[HSE06-D3(BJ)] OH-terminated α-cristobalite SiO2(101) with 4.9 single Si-OH groups per nm², band of the umbrella of CH3 bonded to Si (3 modes per cell) at the reacting site after the step O-H* + SiMe3(NMe2) → O-SiMe3* + HNMe2, computational cell 1.6 nm² in area (remark: not checked against measurements; the product may have lower forms): IR intensity per cell from the dynamic dipole normal to the surface = 21 km/mol